We ran r2SCAN+D3(BJ) on V2Sn3Te10 [C2/m] and found that its density of electronic states g(E) within roughly 0.4 eV on either side of the Fermi level is 0.560 states/eV per atom, its spin polarisation near the Fermi level is 20.16 % and its largest local spin magnetic moment μ_spin is 1.860 μB. When NiSe₂ [Pa3̄, no. 205] is calculated with LDA (VWN), the density of electronic states g(E) within roughly 0.4 eV on either side of the Fermi level is 0.635 states/eV per atom. When AlHfZr₄N₆ [C2/m, no. 12] ((001) biaxial strain, ε = +1%) is calculated with r2SCAN+SOC, the density of electronic states g(E) within roughly 0.4 eV on either side of the Fermi level is 0.255 states/eV per atom. When Li₆LuSe₈ [Fm3̄m, no. 225] is calculated with BLYP, the density of electronic states g(E) within roughly 0.4 eV on either side of the Fermi level is 0.939 states/eV per atom. When Ca3Ni8Sn [R3m] (at 5 GPa) is calculated with DFT-PBEsol, the density of electronic states g(E) within roughly 0.4 eV on either side of the Fermi level is 0.778 states/eV per atom. We ran r2SCAN+rVV10 on AlCu₆Ti₅ [Immm, no. 71] and found that its density of electronic states g(E) within roughly 0.4 eV on either side of the Fermi level is 0.663 states/eV per atom, its spin polarisation near the Fermi level is 17.79 % and its largest local spin magnetic moment μ_spin is 0.951 μB. When AgPAsN [C2, no. 5] is calculated with DFT (LDA), the density of electronic states g(E) within roughly 0.4 eV on either side of the Fermi level is 0.063 states/eV per atom. We ran rVV10 on In₂Sb₄N₃P₃ [P3m1, no. 156] (fixed Ga₂Sb₄N₃P₃ cell) and found that its density of electronic states g(E) within roughly 0.4 eV on either side of the Fermi level is 0.376 states/eV per atom.